Compound; Space group; Method; Remark; Result
stannite Cu2CdSnS4; I-42m; WC; doubtful: it includes the strain energy of another functional's geometry; formation energy per atom -0.44 eV per atom
AuO2Sb; #194; MACE-MPA-0 (machine-learned potential); -; lowest zone-center optical phonon frequency (negative if imaginary) -139.0 cm^-1